Calculated properties

[PET-OMat-S (machine-learned potential)] Ru5Ir2Si2Ge2 (P3m1): bulk modulus = 201 GPa
[HSE06] SrIr2SiGe (I4mm): bulk modulus = 116 GPa
[LDA] KTlCl2 (R-3m): bulk modulus = 28 GPa
[PET-OMat-S (machine-learned potential)] NaAlSTe (I212121): bulk modulus = 25 GPa
[HISS] CaGe2S3 (P-3m1): bulk modulus = 69 GPa
[r2SCAN] V4PbC2As (P-6m2), on the lattice of V4GaC2As: bulk modulus = 262 GPa
[PBEsol] FeRhPd2 (P4/mmm), on the lattice of FeRhNi2: bulk modulus = 473 GPa
[AFQMC] CsCl-type magnesia, at 8 GPa: bulk modulus = 199 GPa; vs experiment: MgO (Fm-3m) at ambient pressure: bulk modulus 159.9 GPa (isothermal, acoustic)
[PBEsol+D3] Sr2LuInTe4 (P2/m): bulk modulus = 42 GPa
[PBEsol] Ag2InGaO4 (P-3m1): bulk modulus = 135 GPa
[PBEsol] W2PdPtNi2 (P4mm): bulk modulus = 271 GPa
[HISS] Ta2CrCu (P4/mmm): bulk modulus = 215 GPa
[MACE-MPA-0 (machine-learned potential)] Ir4Fe (R-3m): bulk modulus = 344 GPa
[PET-OMat-S (machine-learned potential)] Ni4PdAl3 (P4/mmm): bulk modulus = 166 GPa
[r2SCAN] InAlSe2 (Cm): bulk modulus = 20 GPa
[r²SCAN+rVV10] SrMnCl4 (P2/m), on the lattice of CaMnCl4: bulk modulus = 30 GPa